First-principles data

Calculations on the Ni-Cu-Al compound NiCuAl₂ (P2/m, monoclinic) with r2SCAN meta-GGA yield a DOS near E_F (about ±0.4 eV) of 0.345 states/eV per atom.
With DFT (PBE), we obtain for substitutional aluminum on the silicon site (Al_Si) (next to 2 Si, 3 Ti and 4 Zr) in ordered Zr₀.₅Ti₀.₅Si (Pmc2₁, orthorhombic) (1 in 16) a DOS near E_F (about ±0.4 eV) of 0.379 states/eV per atom.
Calculations on neutral interstitial oxygen (Oᵢ) in Pd-Ni compound PdNi₂ (P3̄m1, trigonal) (27-atom cell) with r2SCAN+rVV10 yield a DOS near E_F (about ±0.4 eV) of 0.943 states/eV per atom, a spin polarization around the Fermi energy of -64.45 %, a net spin magnetization integrated over the cell of 17.86 μB and a highest spin magnetic moment among all atomic sites of 0.954 μB.
Calculations on tantalum niobium nitride (Ta₅NbN₃) (Cm, monoclinic) with vdW-DF-cx yield a DOS near E_F (about ±0.4 eV) of 0.378 states/eV per atom.